{"compound": "hexagonal TaSi2", "space_group": "P6_222", "system": "anti-site disordering, long-range order parameter 0.50, where 1 is ordered and 0 random", "method": "LDA on PBEsol geometries", "remark": "the lattice partly rebuilt itself on relaxing; a cell changed shape, which a film might not allow", "Fermi-level DOS per atom [states/(eV atom)]": 0.41, "excess energy per atom over the defect-free crystal [eV atom⁻¹]": 0.385}
{"compound": "amorphous SiO2 with 4.1 Si-CH3 per nm²", "system": "F atom (bonded to Si of the surface) of reacted ClF3 (split into ClF (with no bond to the surface), CH3F (with CH3 from the slab, with no bond to the surface) and F (on Si)), coverage 0.69 per nm²", "method": "r2SCAN on r2SCAN+rVV10 geometries", "remark": "one small patch, and a learned potential made the glass; other products may be lower", "ground-state Bader charge of F [e]": -0.82, "Bader charge of F with the core hole (hole charge included) [e]": 0.00, "gain in QTAIM electron population of the adsorbate due to the core hole (exaggerates the charge transfer)": 0.16}